Formula & Symmetry & System & Functional & Remark & Result \\
\hline
LuPd2Si2 & I4/mmm & - & OFR2 & doubtful: it includes the strain energy of another functional's geometry & energy of formation -0.9 eV/atom \\
Au$_3$Zn & No. 194 & - & r2SCAN meta-GGA & - & density of states within about 0.2 eV of the Fermi level 0.275 states/eV per atom \\
Mg$_6$Bi$_2$N & No. 225 & - & HSE06 hybrid DFT & - & calculated band gap 0.0 eV \\
LuCd$_2$ & No. 191 & - & HSE06 hybrid DFT & doubtful: it includes the strain energy of another functional's geometry & energy of formation -0.3 eV/atom \\
Mg$_3$Cd$_2$ZnTe$_6$ & No. 115 & - & r2SCAN meta-GGA & - & lowest optical phonon at the zone centre (negative if imaginary) 28.85 cm⁻¹; mean lattice thermal conductivity at 300 K 5.133 W/(m K); lattice thermal conductivity across the c axis at 300 K 5.815 W/(m K); lattice thermal conductivity along the c axis at 300 K 3.769 W/(m K); mean lattice thermal conductivity at 300 K with a single isotope of each element 5.271 W/(m K) \\
ordered Hf$_{0.5}$Zr$_{0.5}$Mo & No. 225 & - & HSE06 hybrid DFT & doubtful: it includes the strain energy of another functional's geometry & energy of formation 0.2 eV/atom \\
Ta$_2$Co & No. 140 & -3% biaxial strain in the (001) plane & EAM (force field) & - & lowest optical phonon at the zone centre (negative if imaginary) 57.03 cm⁻¹ \\
LaAu$_2$Ag$_2$ & No. 139 & - & PET-OMat-S (machine-learned potential) & - & energy of formation -0.5 eV/atom \\